Calculated properties

Ge₂Si₁₃As (P1), dopants close together
functional: PET-OMAD-S (machine-learned potential)
interaction energy of the pair (negative for attraction): 0.467 eV

Fe₃Co₂Pt₂Ni₅ (Pmm2)
functional: r²SCAN
density of states within about 0.4 eV of the Fermi level: 0.575 states/eV per atom
spin polarisation near the Fermi level: -50.49 %
largest spin moment on one atom: 3.275 μB

Pt₄Ag (I4/m), (110) surface plane, thickness t = 13.3 Å
functional: HSE
remark: doubtful: it includes the strain energy of another functional's geometry
surface energy: 2.28 J/m²

ZrTa2C (Cmmm), (100) surface, 4.8 Å film
functional: GGA-PBEsol
surface energy: 2.40 J/m²

LaIrRhSb₂ (P4/nmm), (100) surface plane, thickness t = 6.8 Å
functional: r²SCAN
mean distance to the nearest neighbour: 2.690 Å
distance between the film's outermost nuclei: 5.063 Å
shortest distance between two atoms: 2.502 Å

Ba2ZrFeO6 (I4/mmm), neutral Ba vacancy, 30-atom cell
functional: r²SCAN
mean outward shift of the defect site's first shell of neighbours: 0.039 Å
largest shift of a host atom: 0.150 Å

MgCd2SSe2 (Immm), neutral Cd vacancy, 30-atom cell
functional: WC
calculated widest gap near the Fermi level: 0.528 eV
calculated gap between filled and empty levels: 0.000 eV

BiSb₂GaSe₆, nanosheet
functional: GGA-PBEsol
ionization energy: 5.30 eV

YCo5 (P6/mmm), Cu substituting for Co (6-fold site), 6.67% Cu
functional: GGA-PBEsol
density of states within about 0.4 eV of the Fermi level: 1.353 states/eV per atom
spin polarisation near the Fermi level: -64.06 %
net spin moment of the cell: 18.71 μB
largest spin moment on one atom: 1.474 μB

Ge₄SiC (I-4m2), gallium at the germanium position (next to 2 C and 2 Ge), 1-in-20 replacement
functional: PET-OMAD-S (machine-learned potential)
substitution energy: -0.25 eV

Y₂Al₃Si₂ (C2/m), (100) surface plane, thickness t = 9.9 Å
functional: HISS
work function: 3.69 eV

Mo4SSeTe6 (Cm), neutral Se-on-Te antisite (site 3 of 6), 24-atom cell, from the pure elements
functional: DFT-LDA
remark: doubtful: it includes the strain energy of another functional's geometry
formation energy: -0.52 eV

In₃Al₂NP₄ (Cm), neutral indium vacancy (next to 4 P), 30-atom simulation cell
functional: GGA-PBEsol
remark: doubtful: the moment doesn't fit the electron count, so bands are partly filled on this k-mesh
calculated gap between filled and empty levels: 0.000 eV

Al₆PAs₃Sb₂ (Pm), neutral phosphorus-on-arsenic antisite defect (site 1 of 3), supercell size: 24 atoms, reference: pure elements
functional: GGA-PBEsol
formation energy: -0.20 eV

LaScNiP₂ (P6₃mc), (10-10) surface plane, thickness t = 3.5 Å
functional: r²SCAN
mean distance to the nearest neighbour: 2.403 Å
distance between the film's outermost nuclei: 4.474 Å
shortest distance between two atoms: 2.234 Å

Zr₂Pt₃Se₁₀ (P-3m1)
functional: HSE12s
density of states within about 0.4 eV of the Fermi level: 0.089 states/eV per atom

inverse Heusler Mn₂CoSb, neutral cobalt-on-manganese antisite defect (next to 4 Mn and 4 Sb), 32-atom simulation cell
functional: r2SCAN+rVV10
remark: doubtful: the run may have ended in a false, metastable or unconverged electronic or spin state
density of states within about 0.4 eV of the Fermi level: 0.702 states/eV per atom
spin polarisation near the Fermi level: -55.88 %
net spin moment of the cell: 69.2 μB
largest spin moment on one atom: 3.807 μB

In₄GaAlAs₆ (Pm), neutral hydrogen interstitial defect, supercell size: 24 atoms, reference: pure elements
functional: r2SCAN+D4
remark: doubtful: it includes the strain energy of another functional's geometry
formation energy: 1.38 eV

Pt₂Au₂Cu₃ (P-1), indium at the gold position, 1-in-8 replacement
functional: r2SCAN+rVV10
remark: doubtful: it includes the strain energy of another functional's geometry
substitution energy: -0.64 eV

TaGa₂Al (I4/mmm)
functional: PET-OMAD-S (machine-learned potential)
formation energy: -0.23 eV per atom

Ca₄Ag₃Bi₈ (P-4m2), neutral silver vacancy (site 3 of 3), 30-atom simulation cell
functional: BLYP
density of states within about 0.4 eV of the Fermi level: 0.569 states/eV per atom

Sc2InAl2N5 (Imm2)
functional: r²SCAN
calculated smallest direct gap: 1.876 eV

Sc₄RhPd₂Au (R-3m), (10-10) surface plane, thickness t = 5.3 Å
functional: PET-OMAD-S (machine-learned potential)
surface energy: 1.40 J/m²

Ti₃AsSe₃ (P6₃/m), (11-20) surface plane, thickness t = 9.8 Å
functional: PET-OMat-S (machine-learned potential)
surface energy: 0.88 J/m²